Computed values

cubic HfGe$_5$N$_8$ (space group F$\bar{4}$3m) was studied in LDA (remark: doubtful: it includes the strain energy of another functional's geometry), where its E$_{mix}$ (ref. Ge$_3$N$_4$ and Hf$_3$N$_4$, both Fd$\bar{3}$m) equals 87.95 meV per atom.
rhombohedral Ga$_4$BAs$_5$ (space group R3m) was studied in PET-OMat-S (machine-learned potential), where its formation energy per atom equals -0.14 eV/atom.
Within r2SCAN, LaRu2Si2N (space group I4/mmm) is found to have a density of electronic states g(E) within roughly 0.2 eV on either side of the Fermi level of 0.236 states/eV per atom.
Within rev-vdW-DF2, HfMoS3Te (space group P3m1) is found to have a lowest q = 0 optical phonon frequency ν$_{opt}$ (minus sign if imaginary) of 26.28 cm^-1.
Within HSE06, CdPtSn2O6 (space group Cmmm) (at 6 GPa) is found to have a cell volume per atom of 12.1 A^3/atom.
trigonal ordered Cd$_{0.2}$Zn$_{0.8}$Te (space group P3m1) (-2% equibiaxial strain in (0001)) was studied in LDA, where its calculated direct band gap equals 0.718 eV.
TaTiZn4 (space group Pmmm) was studied in SevenNet-l3i5 (machine-learned potential), where its formation energy per atom equals -0.14 eV/atom.
L12 Pt$_3$Ag (space group Pm$\bar{3}$m) was studied in HISS, where its density of electronic states g(E) within roughly 0.2 eV on either side of the Fermi level equals 0.633 states/eV per atom.